Computed values

optB86b-vdW gives ordered Sn0.6Si0.1Ge0.3 (Imm2) (remark: doubtful: it includes the strain energy of another functional's geometry) a Sn3Si2–Sn3Ge2 mixing energy (Imma endmembers as reference) of 4.146 meV/atom.